ordered Cs₀.₅K₀.₅O [Imm2, #44]
functional: DFT (r2SCAN)
formation energy from the elements: -1.1 eV/atom

SmMoO3 [Pnma]
functional: r²SCAN+U
atomic volume: 13 Å^3/atom

YCoI4F [P-42c]
functional: r²SCAN+U
remark: the magnetic order is undecided
magnetization M: 0.0 μ_B/atom

Mn5 Ni3 Zr4 [Amm2, #38]
functional: DFT (r2SCAN)
atomic volume: 15 Å^3/atom

Cs6 I2 Pt1 [Fm3̄m, #225]
functional: DFT-PBE
magnetization M: 0.0 μ_B/atom

MoRhSi [Pnma], no spin
functional: DFT (r2SCAN)
B_0: 255 GPa

Li2 Ra1 S4 Sn1 [I4̄2m, #121]
functional: DFT (r2SCAN)
atomic volume: 25 Å^3/atom

Li2FeO3 [P-1]
functional: PBEsol+DMFT at 600 K, paramagnetic
largest unscreened (instantaneous) local moment along one axis within DMFT: 3.92 Bohr magnetons
max. long-lived local moment m_z (DMFT, PM phase): 3.8 Bohr magnetons
paramagnetic bandgap E_g calculated with DMFT: 0.8 eV

Bi2 F7 Rb1 [Cmmm, #65]
functional: r²SCAN with spin-orbit coupling
E_g (r2SCAN+SOC): 3.32 eV

rhombohedral LaGaO₃ [R3̄c, #167]
functional: hybrid DFT (HSE06)
calculated E_gap: 5.5 eV
experimental value: LaGaO3 (orthorhombic perovskite, Pnma): band gap 4.4 eV

As1 Ba2 Co4 Ge3 [Amm2, #38]
functional: DFT (r2SCAN)
formation energy from the elements: -0.4 eV/atom

In1 Pt4 Tm1 [F4̄3m, #216]
functional: DFT-PBE
remark: 4f moments left out
magnetization M: 0.0 μ_B/atom

ordered MnNi₂Ga₀.₅Al₀.₅ [P4/mmm, #123]
functional: DFT (r2SCAN)
calculated E_gap: 0.0 eV

B6 Gd1 Li1 W2 [Pm, #6]
functional: DFT (r2SCAN)
modulus of rigidity (G): 130 GPa
Young's modulus (Y): 317 GPa

Pa1 Pt2 Y1 [Pmmn, #59]
functional: DFT (r2SCAN)
volumetric elastic modulus: 133 GPa
modulus of rigidity (G): 38 GPa
Young's modulus (Y): 105 GPa

Co2 O3 [R3̄c, #167]
functional: PBE+U
formation energy from the elements: -1.2 eV/atom